a-SiO2 (4.1 OH/nm²), N atom (in a molecule with no bond to the surface; bonded to 2 C and Si) of intact adsorbed SiH(NMe2)3, at a coverage of 0.69/nm²; HSE06 ΔSCF on r2SCAN+rVV10 geometries (remark: not checked against measurements; one small patch, and a learned potential made the glass; the surface is metastable, as it has a lower form); ΔBE(N 1s) vs. N bonded to 2 C and Si in SiH(NMe2)3(g): 0.21 eV
β-Si3N4(0001) (6.0 NH2/nm², 6.0 NH/nm²), N atom (in C6H19HfN4; bonded to 2 C and Hf; one of 2 alike) of the adsorbed product of the step N-Hf(NEtMe)3* + N2H4 → N-Hf(NEtMe)2(NHNH2)* + HNEtMe (earlier: Hf(NEtMe)4 binds at N-H and loses NEtMe as HNEtMe), at a coverage of 0.67/nm²; PBEsol ΔSCF on r2SCAN+rVV10 geometries (remark: not checked against measurements; the product may have lower forms); N 1s core-level shift relative to N bonded to 2 C and one Hf in gas-phase Hf(NEtMe)4: -1.51 eV